Simulation summary

According to PBEsol, W4Ta3 (space group C2/m) has a N(E) within ~0.2 eV of EF of 0.544 states/eV per atom.
At the PBE level, Ni2STe (space group P-6m2) shows a N(E) within ~0.2 eV of EF of 0.634 states/eV per atom and an average vF of 3.845 10⁵ m/s.
At the r²SCAN level, K2Sn2CS (space group P3m1) shows a N(E) within ~0.2 eV of EF of 0.668 states/eV per atom.
At the PBE level, ordered Sn0.25Ge0.75 (space group P-4m2) (+2% (110) biaxial strain, out-of-plane dimension fixed) shows a N(E) within ~0.2 eV of EF of 0.080 states/eV per atom, an E_strain of 8.024 meV per atom and a mean in-plane stress σ∥ (positive = tensile) of 2.046 GPa.
At the LDA level, TiCoNiSi6 (space group P3m1) (at 7.5 GPa) shows a N(E) within ~0.2 eV of EF of 0.252 states/eV per atom.
According to PBE+rVV10L, ZrNiSi2 (space group Pmn2_1) ((001)-plane biaxial strain: -1.6%) has a N(E) within ~0.2 eV of EF of 0.311 states/eV per atom.
At the PBE level, 211 MAX phase V2AlC (uniaxial [0001] strain of +1%) shows a N(E) within ~0.2 eV of EF of 0.562 states/eV per atom.
According to GFN1-xTB (tight binding), SnGe6C (space group P3m1) (uniaxial [0001] strain of +2%) has a N(E) within ~0.2 eV of EF of 0.159 states/eV per atom, an E_strain of 2.656 meV per atom and a σ (uniaxial, tension positive) of 2.053 GPa.
According to PBEsol, HgB2CSi (space group Pmn21) has a N(E) within ~0.2 eV of EF of 0.116 states/eV per atom.
According to LDA (VWN), β-Pt2Si (uniaxial [0001] strain of +2.4%) has a N(E) within ~0.2 eV of EF of 0.215 states/eV per atom.
At the LDA level, Y2NP (space group R-3m) (+1.6% uniaxial strain along [1-100]) shows a N(E) within ~0.2 eV of EF of 0.132 states/eV per atom.
At the LDA level, ordered Al0.5Ga0.5Bi (space group P-4m2) shows a N(E) within ~0.2 eV of EF of 0.311 states/eV per atom.
According to PBE, AuBe (space group Pm-3m) has a N(E) within ~0.2 eV of EF of 0.235 states/eV per atom and an average vF of 13.19 10⁵ m/s.
According to r²SCAN, CaCdPb (space group P-62m) has a N(E) within ~0.2 eV of EF of 0.143 states/eV per atom.
According to LDA, B11 TiAg (space group P4/nmm) (at 1.5 GPa) (remark: doubtful) has a N(E) within ~0.2 eV of EF of 0.514 states/eV per atom and an average vF of 3.487 10⁵ m/s.
At the GFN1-xTB (tight binding) level, AuB3P3 (space group Pm) shows a N(E) within ~0.2 eV of EF of 0.213 states/eV per atom.
At the AM05 level, PdPtGeSi (space group Pm) (in the unit cell of CoPtGeSi) shows a N(E) within ~0.2 eV of EF of 0.234 states/eV per atom.
At the LDA level, NiBN2 (space group P-3m1) (at a pressure of 8 GPa) shows a N(E) within ~0.2 eV of EF of 0.288 states/eV per atom.
At the WC level, TaTiO4 (space group Cmmm) ((100)-plane biaxial strain: -1.5%) shows a N(E) within ~0.2 eV of EF of 0.537 states/eV per atom, a spin polarisation near the Fermi level of 37.01 % and a largest local spin magnetic moment μ_spin of 0.369 μ_B.
At the r²SCAN level, Pd ((110)-plane biaxial strain: -3%) shows a N(E) within ~0.2 eV of EF of 1.875 states/eV per atom, an average vF of 3.257 10⁵ m/s, an E_strain of 17.05 meV per atom and a mean in-plane stress σ∥ (positive = tensile) of -6.229 GPa.
At the PBE level, RuCu2Al (space group Fm-3m) shows a N(E) within ~0.2 eV of EF of 0.596 states/eV per atom and an average vF of 3.795 10⁵ m/s.
According to LDA, VSnS2Se2 (space group P3m1) has a N(E) within ~0.2 eV of EF of 0.409 states/eV per atom, a spin polarisation near the Fermi level of 68.76 % and a largest local spin magnetic moment μ_spin of 1.063 μ_B.
According to PBE, MnFeNi6 (space group P4/mmm) (uniaxial [001] strain of -0.8%) has a N(E) within ~0.2 eV of EF of 0.741 states/eV per atom, a spin polarisation near the Fermi level of -38.92 %, a largest local spin magnetic moment μ_spin of 3.371 μ_B, an E_strain of 0.352 meV per atom and a σ (uniaxial, tension positive) of -1.296 GPa.
According to r²SCAN, HfTi2V2N5 (space group Immm) (+4.5% shear strain between [100] and [001]) has a N(E) within ~0.2 eV of EF of 0.603 states/eV per atom.